{"compound": "ordered Sn0.75Ge0.25S2", "space_group": "P2/m", "system": "constrained to the Sn3GeSe8 lattice", "method": "PBE+D3", "conduction-band effective mass [m0]": 0.24}